Calculated properties

At the DFT (LDA) level, Y₂BiO₂ (space group I4/mmm, tetragonal) shows a lowest optical phonon at the zone centre (negative if imaginary) of 64.28 cm⁻¹.